First-principles data

When a surface W atom (bonded to O and 10 W, and to N of the adsorbate; 1.1 Å below the adsorbate-free surface's top heavy atom; one of 2 alike) beside the adsorbed product of the step N2H4 → NHNH2* + H* (N2H4 dissociates at a bond to H) on (110) surface of tungsten with a 2×1 superstructure of oxygen in threefold hollows at half-monolayer coverage (adsorbate coverage of 0.88 per nm²) is calculated with r2SCAN ΔSCF on r2SCAN+rVV10 geometries (remark: its lab check passed, but had no case like this; the product may have lower forms), the W 4f7/2 core-level binding energy relative to E<sub>F</sub> (calibrated against one experimental peak) is 31.54 eV, the tungsten 4f7/2 core-electron binding energy shift (ΔCEBE) from the same level in the substrate is 0.15 eV, the W 4f7/2 XPS shift due to initial-state effects, measured from the substrate's own peak is 0.34 eV and the final-state relaxation term in BE(W 4f7/2) − BE(substrate W 4f7/2) is -0.19 eV.